DFT results

Formula, Space group, System, measured, Functional, Remark, Result
RbLi2Bi, Fm-3m, -, -, TASK, -, mean electron effective mass 0.16 electron masses
Y5Co4Cu, P4/mmm, on the lattice of Sc5Co4Cu, -, WC, doubtful, density of states within about 0.2 eV of the Fermi level 0.572 states/eV per atom
Sr4Te2Br3Cl, Cm, -, -, rVV10, doubtful, hole mass (harmonic mean over directions) 0.713 m_e
Ta4RhCu, Cmmm, -, -, HSE03+SOC, -, volume 16.5 Å³ per atom
Ca2AuCuP2, "P-6m2, #187", -, -, PET-MAD-S 1.6 (machine-learned potential), -, lowest optical phonon at the zone centre (negative if imaginary) 75.55 cm⁻¹
Ga4AlN4As, "I-4m2, #119", external pressure of 20 GPa, -, DFT-LDA, -, density of states within about 0.2 eV of the Fermi level 0.078 states/eV per atom
Y2O3, R-3c, -, Y2O3 (C): formation enthalpy = -1905.3 kJ/mol (298 K), DFT-LDA, doubtful: it includes the strain energy of another functional's geometry, formation energy -3.91 eV per atom
WRe2S5Te, "P3m1, #156", -, -, r2SCAN+D3(BJ)+SOC, doubtful, net magnetic moment 0.10 μB per atom
zinc diarsenide, "Pna2_1, #33", keeping the ZnP2 lattice, -, DFT (PBEsol), -, lowest optical phonon at the zone centre (negative if imaginary) 29.68 cm⁻¹
Ru2GeZn, "P4/mmm, #123", -, -, DFT (PBEsol), -, elastic Debye temperature 422.6 K
ZrNbVN3, "P-3m1, #164", -, -, r2SCAN meta-GGA, -, density of states within about 0.4 eV of the Fermi level 0.373 states/eV per atom
wurtzite-stannite Cu2CdSiSe4, -, +2% uniaxial strain parallel to [010], -, HSE06 hybrid DFT, -, lowest optical phonon at the zone centre (negative if imaginary) 43.91 cm⁻¹
Pd2CuIn, "P4/mmm, #123", keeping the Ag2CuIn lattice, -, HSE06 hybrid DFT, -, density of states within about 0.2 eV of the Fermi level 0.260 states/eV per atom
Zr4S2Se5Te, "P3m1, #156", -, -, rVV10, -, volume 25.9 Å³ per atom
In3Ga2P2Sb3, R3m, -, -, DFT (PBEsol), -, bulk modulus 50 GPa
Ba2HFBr2, "P-4m2, #115", -, -, r2SCAN meta-GGA, -, static dielectric constant 8.7
SnZrSe4, I-4, -, -, rev-vdW-DF2, -, shear modulus (Hill average) 8.39 GPa; Young's modulus (Hill average) 21.77 GPa; elastic constant C11 23.20 GPa; elastic constant C12 10.67 GPa; elastic constant C13 17.37 GPa
CuNiO2, "Pmmm, #47", -, -, N12, -, volume 8.9 Å³ per atom
Zn4AsPN6, Cm, +1% biaxial strain in the (010) plane, -, HSE06+BSE, -, refractive index at 589 nm with excitons 2.405
Rb3La3S3Te2Se, "Cm, #8", -, -, DFT (PBEsol), without LO-TO splitting, highest zone-center phonon frequency 212 cm⁻¹
In2Al3AsBi4, "R3m, #160", -, -, r2SCAN meta-GGA, -, volume 32.6 Å³ per atom
LaPd3Au2, "P6/mmm, #191", -, -, SCAN, -, density of states within about 0.2 eV of the Fermi level 0.377 states/eV per atom
IrCd2, "Fm-3m, #225", -, -, r2SCAN meta-GGA, -, mean distance to the nearest neighbour 2.737 Å; lattice constant a 6.321 Å; mean distance from the Cd site to its 4 nearest neighbours 2.737 Å
HfMoSi, "P-62m, #189", keeping the TaMoSi lattice, -, HSE06 hybrid DFT, -, density of states within about 0.2 eV of the Fermi level 0.650 states/eV per atom